Simulation summary

1. Bi3SbSeTe5 (space group Imm2): DFT (PBEsol) density of states within about 0.4 eV of the Fermi level 0.602 states/eV per atom
2. PdAg2 (space group I4/mmm), (001) surface, 17.8 Å film: r²SCAN+SOC density of states within about 0.2 eV of the Fermi level 0.342 states/eV per atom